{"formula": "SrAg8Al4", "sg": "I4/mmm", "xc": "r²SCAN", "V/N [Å³/atom]": 18.2}
{"formula": "Ag2HgGeTe2S2", "sg": "C2", "xc": "Boltzmann equation in r²SCAN", "mean ratio of phonon line width to phonon frequency at room temperature (DFT-BTE, r2SCAN) [%]": 10.40}